Q: What does ωB97M-V//ωB97X-D3(BJ) give for the gas-phase reaction Si(CH3)3(N(CH3)2) + C6H5OH → Si(CH3)3(OC6H5) + HN(CH3)2 (second reactant: a molecular model of a phenolic hydroxyl; surface modeled: an oxidised carbon mask, or a resist)?
A: The Eckart tunneling coefficient of the highest-lying transition state at 100 °C is 1, the Eckart tunneling coefficient of the highest-lying transition state at 200 °C is 1, the Eckart tunneling coefficient of the highest-lying transition state at 300 °C is 1 and the Eckart tunneling coefficient of the highest-lying transition state at 400 °C is 1.

Task: estimate the ωB97M-V//ωB97X-D3(BJ) result for the gas-phase protolysis NiCp2 + HI → NiCpI + CpH.
Answer: Eckart tunneling coefficient of the highest-lying transition state at 100 °C 1, Eckart tunneling coefficient of the highest-lying transition state at 200 °C 1, Eckart tunneling coefficient of the highest-lying transition state at 300 °C 1 and Eckart tunneling coefficient of the highest-lying transition state at 400 °C 1

Q: What does ωB97M-V//ωB97X-D3(BJ) give for the gas-phase abstraction reaction of Cl atoms with SiHCl$_3$ to give SiCl$_3$ and HCl?
A: The Eckart tunneling coefficient of the highest-lying transition state at 100 °C is 1, the Eckart tunneling coefficient of the highest-lying transition state at 200 °C is 1, the Eckart tunneling coefficient of the highest-lying transition state at 300 °C is 1 and the Eckart tunneling coefficient of the highest-lying transition state at 400 °C is 1.

Task: estimate the ωB97M-V//ωB97X-D3(BJ) result for the gas-phase oxidative addition WCp2 + H2O → WHCp2(OH).
Answer: Eckart-barrier tunneling enhancement factor at the highest saddle point of the singlet route at 100 °C 3.4, Eckart-barrier tunneling enhancement factor at the highest saddle point of the singlet route at 200 °C 2.1, Eckart-barrier tunneling enhancement factor at the highest saddle point of the singlet route at 300 °C 1.6 and Eckart-barrier tunneling enhancement factor at the highest saddle point of the singlet route at 400 °C 1.4